DFT results

formula & symmetry & method & remark & E_form [eV per atom] \\
\hline
orthorhombic Sr2AuZn & Amm2 & PET-MAD-S 1.6 (machine-learned potential) & - & -0.53 \\
trigonal MgAg2Te2 & P-3m1 & r²SCAN & - & -0.43 \\
hexagonal BeHg2STe2 & P63mc & PET-OMat-S+D3(BJ) (machine-learned potential) & - & -0.20 \\
Sc2InGa3N6 & Pm & r²SCAN & - & -0.75 \\
tetragonal MgLaZnIn2 & I-4m2 & HSE06 & doubtful: it includes the strain energy of another functional's geometry & -0.43 \\
tetragonal Na2CdSiSe4 & I-4 & PBEsol+D3(BJ) & doubtful: it includes the strain energy of another functional's geometry & -0.70 \\
cubic Ta6AgSn & Pm-3 & MS-PBEl & - & 0.10 \\
Au2HgSiS2Se2 & C2 & rev-vdW-DF2 & - & -0.21 \\